First-principles data

MgZnSe2 (space group P-4m2), P on Mg's site, an ordered alloy by DD-RSH-CAM => shortest P–Se bond length, q = +3 2.23 Å, off-center displacement of P (charge state +3) 0.02 Å, shortest P–Se bond length, q = +2 2.35 Å, off-center displacement of P (charge state +2) 0.02 Å, shortest P–Se bond length, q = +1 2.45 Å, off-center displacement of P (charge state +1) 0.02 Å